Calculated properties

With HSE06 on r²SCAN geometries, we obtain for a Zn atom (neighbours O at 1.90, 1.94 and 1.98 Å; nearest metal In at 2.93 Å; 2.08 Å from the defect) at an O vacancy (charge +1; the missing O was bonded to 1 Ga and 3 Zn; nearest metals Ga at 1.9 Å, Zn at 2.1 Å, Zn at 2.8 Å, Zn at 3.1 Å and Ga at 3.3 Å) in amorphous InGaZnO4 (cooled at 3 K/ps) (remark: a learned potential made the glass; it may ionize in a larger cell; this form is never the stable one in HSE06) a s-like net spin within the atom's PAW radius of 0.009 electrons, an atomic p spin population (PAW sphere) of 0.010 electrons and a d contribution to the atomic spin moment inside the PAW sphere of 0.007 electrons.